DFT (r2SCAN) predicts that an O atom (bonded to 2 In and 1 Ga; 2.63 Å from the defect) at an O vacancy (charge 0; the missing O was bonded to 1 In and 2 Ga; nearest metals Ga at 1.4 Å, Ga at 1.5 Å, In at 2.3 Å, In at 3.3 Å and In at 3.7 Å) in a-InGaZnO4 (cooling rate 270 K/ps) (remark: not checked against measurements; a learned potential made the glass; includes a lasting rearrangement of the glass; with the core hole its sign may differ) has a ΔEB(O 1s, initial state) with respect to the pristine-film O average of 0.61 eV and an O 1s binding energy shift without final-state effects, relative to the same atom in the absence of the defect of 0.56 eV.